Q: What does r2SCAN meta-GGA give for K2TaNbO6 [#160]?
A: The integrated intensity of the strongest infrared band is 4229 km/mol per formula unit, the summed intensity of all IR-active modes per unit volume is 147.20 km/mol per Å³, the strength of the most intense infrared absorption line normalised to the summed strength of all lines is 22 % and the maximum zone-center phonon frequency without the nonanalytic correction is 914 cm-1.

Q: What does r2SCAN meta-GGA give for CaSnO3 [#74]?
A: The integrated intensity of the strongest infrared band is 508 km/mol per formula unit, the summed intensity of all IR-active modes per unit volume is 59.79 km/mol per Å³, the strength of the most intense infrared absorption line normalised to the summed strength of all lines is 14 % and the maximum zone-center phonon frequency without the nonanalytic correction is 753 cm-1.